| Formula | System | Theory | Remark | Longitudinal wave velocity along the c axis at constant electric displacement [km s⁻¹] |
|---|---|---|---|---|
| Gd-substituted wurtzite GaN (4.17% cation-site substitution) | zero pressure, one Ga46Gd2N48 SQS | HSE06 hybrid DFT | not checked against measurements | 7.75 |
| wurtzite-structure AlN containing 8.33 at.% zinc and 8.33 at.% silicon relative to total cations | (0001) film, in-plane biaxial strain -1%, a single quasi-random Al40Zn4Si4N48 configuration | GGA-PBEsol | not checked against measurements | 10.57 |
| Y-substituted wurtzite Ga0.75Sc0.25N (2.08% cation-site substitution) | zero pressure, one Ga35Sc12YN48 SQS | GGA-PBEsol | not checked against measurements | 7.05 |
| wurtzite GaN with La on 33.3% of the cation sites | stress-free, one quasi-random Ga32La16N48 cell | DFT-LDA | not checked against measurements | 5.85 |
| wurtzite AlN with In on 8.33% of the cation sites, with the dopants filling whole columns along c | stress-free, Al44In4N48 cell | DFT-LDA | - | 10.18 |
| wurtzite-structure GaN containing 16.7 at.% calcium and 16.7 at.% silicon relative to total cations | (0001) film, in-plane biaxial strain -2%, a single quasi-random Ga32Ca8Si8N48 configuration | GGA-PBEsol | not checked against measurements | 7.64 |
| wurtzite-structure AlN | (0001) growth plane, -2% biaxial strain | r2SCAN+rVV10 | not checked against measurements | 11.69 |
| Mg-substituted wurtzite ZnO (16.7% cation-site substitution) | (0001) film, in-plane biaxial strain +2%, a single quasi-random Zn40Mg8O48 configuration | r2SCAN meta-GGA | not checked against measurements | 6.22 |
| wurtzite-structure AlN containing 16.7 at.% calcium and 16.7 at.% zirconium relative to total cations | (0001) film, in-plane biaxial strain +1%, a single quasi-random Al32Ca8Zr8N48 configuration | GGA-PBEsol | not checked against measurements | 7.76 |
| w-AlN with 25% of the cation sites occupied by Mg and 25% by Hf (dopants in every other c-plane only) | no external stress, supercell composition Al24Mg12Hf12N48 | GGA-PBEsol | - | 6.41 |
| wurtzite Al0.67Sc0.33N with In on 12.5% of the cation sites | stress-free, one quasi-random Al26Sc16In6N48 cell | HSE06 hybrid DFT | - | 8.02 |
| wurtzite GaN with Zn on 16.7% of the cation sites and Hf on 16.7% of the cation sites | (0001) film at -2% biaxial strain, one quasi-random Ga32Zn8Hf8N48 cell | GGA-PBEsol | not checked against measurements | 6.65 |
| wurtzite AlN with Lu on 8.33% of the cation sites | stress-free, one quasi-random Al44Lu4N48 cell | HSE06 hybrid DFT | - | 9.38 |
| wurtzite-structure AlN containing 16.7 at.% magnesium and 16.7 at.% silicon relative to total cations | (0001) film, in-plane biaxial strain -1%, a single quasi-random Al32Mg8Si8N48 configuration | r2SCAN meta-GGA | not checked against measurements | 10.95 |
| wurtzite AlN with In on 4.17% of the cation sites and Gd on 4.17% of the cation sites | stress-free, one quasi-random Al44In2Gd2N48 cell | GGA-PBEsol | - | 9.63 |
| wurtzite-structure AlN containing 8.33 at.% zinc and 4.17 at.% vanadium relative to total cations | zero pressure, one Al42Zn4V2N48 SQS | HSE06 hybrid DFT | - | 10.30 |
| wurtzite Al0.67Sc0.33N with Ga on 8.33% of the cation sites | (0001) film at -2% biaxial strain, one quasi-random Al28Sc16Ga4N48 cell | DFT-LDA | not checked against measurements | 8.70 |
| Gd-substituted wurtzite AlN (16.7% cation-site substitution) | (0001) film, in-plane biaxial strain +2%, a single quasi-random Al40Gd8N48 configuration | DFT-LDA | not checked against measurements | 8.13 |
| wurtzite-structure GaN containing 16.7 at.% calcium and 16.7 at.% hafnium relative to total cations | (0001) film, in-plane biaxial strain -2%, a single quasi-random Ga32Ca8Hf8N48 configuration | r2SCAN+rVV10 | not checked against measurements | 6.49 |
| wurtzite AlN with Ca on 8.33% of the cation sites and Zr on 8.33% of the cation sites | (0001) film at -2% biaxial strain, one quasi-random Al40Ca4Zr4N48 cell | DFT-LDA | not checked against measurements | 9.70 |
| hafnium-doped wurtzite AlN (6.25% of the cation sites) with 2.08% compensating cation vacancies | (0001) film, in-plane biaxial strain -2%, a single quasi-random Al44Hf3N48 configuration | r2SCAN+rVV10 | not checked against measurements | 10.06 |
| wurtzite-structure GaN containing 12.5 at.% zinc and 4.17 at.% molybdenum relative to total cations | zero pressure, one Ga40Zn6Mo2N48 SQS | r2SCAN meta-GGA | not checked against measurements | 7.58 |
| wurtzite GaN doped with Sc (50% of all cation sites), with the dopants filling adjacent c-planes in sequence | no external stress, supercell composition Ga24Sc24N48 | HSE06 hybrid DFT | not checked against measurements | 7.51 |
| hexagonal wurtzite AlN containing boron on 25% of cation sites, arranged as whole columns along [0001] | no external stress, supercell composition Al36B12N48 | r2SCAN+rVV10 | - | 10.93 |
| wurtzite AlN with Si on 12.5% of the cation sites and compensating vacancies on 4.17% of the cation sites | stress-free, one quasi-random Al40Si6N48 cell | DFT-LDA | - | 10.69 |
| Yb-substituted wurtzite AlN (33.3% cation-site substitution) | zero pressure, one Al32Yb16N48 SQS | DFT-LDA | - | 6.53 |
| wurtzite AlN with Sc on 8.33% of the cation sites | (0001) film at +3% biaxial strain, one quasi-random Al44Sc4N48 cell | r2SCAN+rVV10 | not checked against measurements | 9.83 |
| wurtzite GaN with Lu on 8.33% of the cation sites | stress-free, one quasi-random Ga44Lu4N48 cell | HSE06 hybrid DFT | not checked against measurements | 7.33 |
| La-substituted wurtzite Ga0.75Sc0.25N (12.5% cation-site substitution) | zero pressure, one Ga30Sc12La6N48 SQS | DFT-LDA | not checked against measurements | 6.40 |
| Ga-substituted wurtzite Al0.83Sc0.17N (50% cation-site substitution) | zero pressure, one Ga24Al16Sc8N48 SQS | r2SCAN meta-GGA | - | 8.33 |
| wurtzite-structure AlN containing 16.7 at.% zinc and 16.7 at.% zirconium relative to total cations | (0001) film, in-plane biaxial strain -1%, a single quasi-random Al32Zn8Zr8N48 configuration | DFT-LDA | not checked against measurements | 8.44 |
| wurtzite-structure AlN containing 4.17 at.% strontium and 4.17 at.% zirconium relative to total cations | zero pressure, one Al44Sr2Zr2N48 SQS | r2SCAN meta-GGA | - | 10.07 |